crystal	system	theory	remark	log10 of the uptake rate ratio of Cu(111) to Si3N4 at 150 °C	log10 of the uptake rate ratio of Cu(111) to Si3N4 at 250 °C
clean Cu(111) vs. a-Si3N4 bearing 4.3 NH2/nm² and 4.3 NH/nm²	initial uptake of tetrakis(tert-butoxo)hafnium with no inhibitor, precursor supplied at 10 Pa	transition-state theory on r2SCAN+rVV10 (no better than guessing on published processes)	this method missed its lab check on sticking probabilities; first steps on ideal surfaces, not a film's selectivity; one patch of a glass that a learned potential made; the slab has a lower form; this approach missed its lab check on selectivity	0.0	0.4